Simulation summary

Within RPBE//rev-vdW-DF2, the reaction PO* → O* + P* on Ni-terminated δ-Ni2Si(100) (axes b < a < c) is found to have an activation barrier from the adsorbed reactant of 0.10 eV.

The reaction Hf(NMe2)4 → Hf(NMe2)3* + NMe2* (Hf(NMe2)4 = tetrakis(dimethylamido)hafnium) at a full inhibitor layer of butanethiol (bound by BuSH → C4H9S* + ½ H2; 5.9 per nm²), less one molecule per cell, on bare Mo(110) (1.54 nm² cell) was studied in optB88-vdW//r2SCAN+rVV10 (remark: not checked against measurements; a surface atom is drawn up, over an unknown barrier; from a constrained structure, not a true saddle), where its transition-state energy (relative to the separated reactants) equals 5.41 eV, its activation barrier (from the adsorbed state) equals 6.21 eV and its shift of the transition-state energy by the inhibitor (inhibited less uninhibited surface, each at its best site) equals 8.17 eV.